{"formula": "monoclinic Na2LiS3", "sg": "Cm", "xc": "r2SCAN+D3(BJ)-ATM", "conduction-band effective mass [m0]": 0.72}
{"formula": "Mg2TiSnO6", "sg": "R3", "xc": "PBEsol", "conduction-band effective mass [m0]": 0.78}
{"formula": "Li2MgZnSb2", "sg": "P-4m2", "xc": "r2SCAN", "remark": "doubtful", "conduction-band effective mass [m0]": 0.21}
{"formula": "tetragonal Cu2ZnI4", "sg": "I-42m", "xc": "LDA", "conduction-band effective mass [m0]": 0.21}
{"formula": "orthorhombic SrLuAgSe3", "sg": "Cmcm", "xc": "r2SCAN", "conduction-band effective mass [m0]": 0.61}
{"formula": "tetragonal InAsO4", "sg": "I41/amd", "xc": "PBEsol", "conduction-band effective mass [m0]": 0.22}
{"formula": "triclinic TlHSe", "sg": "P-1", "xc": "rVV10", "conduction-band effective mass [m0]": 0.24}
{"formula": "tetragonal Tl3Cd2Cl7", "sg": "I4/mmm", "xc": "vdW-DF2", "conduction-band effective mass [m0]": 0.53}
{"formula": "monoclinic Cd2MgSTe2", "sg": "Cm", "xc": "r2SCAN", "conduction-band effective mass [m0]": 0.16}
{"formula": "trigonal TlCu3O2", "sg": "P-3m1", "xc": "PBEsol", "remark": "doubtful: it relaxed to a cell whose proportions differ from the given one's by over 8%", "conduction-band effective mass [m0]": 0.40}
{"formula": "rhombohedral CaB2SiO6", "sg": "R-3", "xc": "PBEsol", "conduction-band effective mass [m0]": 1.74}
{"formula": "orthorhombic Ba4PCl5", "sg": "Immm", "xc": "LDA", "conduction-band effective mass [m0]": 0.50}